Computed values

[r2SCAN+rVV10] bare GaSb(110), etch step *SbH + HCl(g) → Cl (on 1 Ga) + *SbH-H (HCl splitting its H-Cl bond; once the site has reacted with 1 HCl), 1.58 nm² cell: Sb-H distance at the transition state (a bond that the reaction forms) = 1.95 Å, scissile Cl–H bond length in the transition structure = 1.69 Å, lower limit for the imaginary reaction-coordinate frequency of the activated complex = 502 cm^-1